Calculated properties

Compound & Symmetry & System & Method & Remark & Result & lab value \\
\hline
beta-dichromium nitride & No. 162 & (10-10) surface, 4.1 Å film & r2SCAN & - & workfunction 4.2 eV & Cr2N (P-31m): work function 3.45 eV (film, 298 K, ion-plasma coating on steel, glow-discharge cleaned, contact potential difference) \\
MnPd$_3$Al$_4$ & No. 123 & - & r2SCAN & - & N(E) within ~0.2 eV of E$_F$ 0.363 states/eV per atom; near-E$_F$ spin polarization -13.53 %; maximum local spin moment 3.380 Bohr magnetons & - \\
CeFe2P2 & I4/mmm & (100) surface, 3.8 Å film & PBEsol & - & workfunction 4.5 eV & - \\
Y$_3$Ag$_2$Al$_7$ & No. 12 & cadmium at the aluminum position (CdAl) (6-fold site), 1 in 21 & r2SCAN+SOC & doubtful: it includes the strain energy of another functional's geometry & substitution energy E$_{sub}$ 0.6 eV & - \\
Sr$_3$Nb$_2$O$_8$ & No. 166 & - & LDA & - & E$_{form}$ -3.2 eV/atom & - \\
ZrSnS$_3$Se & No. 8 & 2D form, 2 layers & r2SCAN-L & doubtful & E$_{vac}$ − E$_{CBM}$ 6.0 eV & - \\
KTl & P63/mmc & - & r2SCAN-L & doubtful: it includes the strain energy of another functional's geometry & E$_{form}$ -0.1 eV/atom & KTl (Cmce): formation enthalpy -13.5 kcal/mol (298 K) \\
BaSr$_2$CaSb$_2$O & No. 107 & (100) surface, 4.9 Å film & r2SCAN & - & E$_{vac}$ − E$_{CBM}$ 1.5 eV & - \\
W$_2$Mo$_2$Co & No. 8 & - & BEEF-vdW & - & N(E) within ~0.2 eV of E$_F$ 0.892 states/eV per atom; near-E$_F$ spin polarization -12.10 %; maximum local spin moment 1.435 Bohr magnetons & - \\
RbNdS$_2$ & No. 166 & (11-20) surface, 4.1 Å film & r2SCAN & - & maximum local spin moment 2.715 Bohr magnetons & - \\
TiMoNi$_4$Si$_9$ & No. 8 & neutral nickel self-interstitial (Ni$_\text{i}$), 45-atom cell & HSE06 & - & N(E) within ~0.4 eV of E$_F$ 0.275 states/eV per atom & - \\
LaNbPO & No. 129 & (100) surface, 6.0 Å film & HISS & - & calculated band gap 0.0 eV & - \\
Zr6NbRh5 & Immm & (001) surface, 6.9 Å film & HISS & doubtful: it includes the strain energy of another functional's geometry & surface energy per unit area 1.7 J/m² & - \\
Ba$_9$Ga$_4$ & No. 87 & (101) surface, 10.4 Å film & BEEF-vdW & - & N(E) within ~0.2 eV of E$_F$ 1.039 states/eV per atom & - \\
Ca$_2$PtPd & No. 225 & (110) surface, 9.7 Å film & r2SCAN & - & workfunction 3.1 eV & - \\
ordered Ga$_{0.5}$Al$_{0.5}$Sb & No. 122 & (110) surface, 8.7 Å film & PBEsol & - & calculated band gap 0.6 eV & - \\
Co$_2$NiPd$_2$Si$_{10}$ & No. 71 & - & r2SCAN & - & volume 14 A^3/atom & - \\
TiTa$_2$Nb$_3$C$_3$ & No. 146 & neutral interstitial nitrogen atom (N$_\text{i}$), 36-atom cell, from the pure elements & LDA & doubtful: it includes the strain energy of another functional's geometry & formation enthalpy -4.0 eV & - \\
Cs$_2$BaI$_4$ & No. 12 & neutral cesium vacancy defect (VCs), 28-atom cell & PBEsol & doubtful & net magnetic moment of the simulation cell (spin only) 0.485 Bohr magnetons; maximum local spin moment 0.119 Bohr magnetons & - \\
Zr5AlSn2 & C2/c & neutral Zr-on-Sn antisite, 32-atom cell, from the pure elements & PET-OMAD-S (machine-learned potential) & - & formation enthalpy 2.3 eV & - \\
Y$_2$AgGa$_9$ & No. 123 & neutral silver-on-yttrium antisite defect (AgY), 24-atom cell & HSE06 & - & N(E) within ~0.4 eV of E$_F$ 0.300 states/eV per atom & - \\
Ti3NbGe5Si3 & P2 & neutral Ge vacancy (next to 5 Ge, 2 Nb and 3 Ti), 36-atom cell, from the pure elements & WC & doubtful: it includes the strain energy of another functional's geometry & formation enthalpy 1.8 eV & - \\
BaGa$_3$ & No. 194 & (10-11) surface, 10.9 Å film & r2SCAN & - & ⟨d$_{NN}$⟩ 2.837 angstrom; film thickness (nucleus to nucleus) 9.599 angstrom; shortest interatomic distance d$_{min}$ 2.640 angstrom & - \\
Be$_2$SnSiAs$_4$ & No. 82 & - & HSE06 & - & volume 20 A^3/atom & - \\
Li$_2$Ba$_2$PSb & No. 187 & (11-20) surface, 4.7 Å film & SCAN+rVV10 & doubtful: it includes the strain energy of another functional's geometry & surface energy per unit area 0.6 J/m² & - \\
SrAuSi & No. 156 & neutral silicon vacancy defect (VSi), 54-atom cell & optB88-vdW & - & N(E) within ~0.4 eV of E$_F$ 0.540 states/eV per atom & - \\
SrRhIrGe$_2$ & No. 119 & neutral germanium vacancy defect (VGe), 25-atom cell & HSE06 & - & N(E) within ~0.4 eV of E$_F$ 0.308 states/eV per atom & - \\
Nb5Au & Cmmm & (100) surface, 9.2 Å film & vdW-DF3-opt1 & - & workfunction 4.7 eV & - \\
CaLaTi2O6 & R32 & - & OFR2 & - & N(E) within ~0.4 eV of E$_F$ 0.295 states/eV per atom & - \\
La$_2$Pd$_3$ZnGe$_4$ & No. 21 & - & r2SCAN & - & N(E) within ~0.4 eV of E$_F$ 0.390 states/eV per atom & - \\
AlInGe$_2$O$_7$ & No. 74 & - & PBEsol & doubtful & harmonic mean of the directional hole effective masses 1.541 m0 & - \\
WRh$_5$ & No. 189 & (10-10) surface, 16.3 Å film & r2SCAN & - & surface energy per unit area 2.8 J/m² & - \\